Calculated properties

Zn2Ga2O5 (space group R3m) (temperature: 300) was studied in HSE, where its lattice thermal conductivity (LTC) along the highest-LTC direction, HSE06-BTE, 300 K equals 10.00 W/(m K), its directionally averaged lattice thermal conductivity κL of the isotopically pure crystal at 300 K from the HSE06 phonon BTE equals 9.70 W/(m K), its four-phonon scattering fraction for heat-carrying phonons at 300 K (BTE, HSE06) equals 7.4 %, its phonon mean free path at 50% cumulative lattice thermal conductivity at 300 K (BTE, HSE06) equals 20.7 nm, its 300 K lattice thermal conductivity (LTC) along a from the Peierls–Boltzmann equation using HSE06 equals 10.00 W/(m K) and its κph,b (300 K, HSE06 BTE) equals 10.00 W/(m K).

The (131) surface of TlAc3O6 (space group Cmc21) was studied in r²SCAN, where its surface energy γ equals 0.90 J m-2.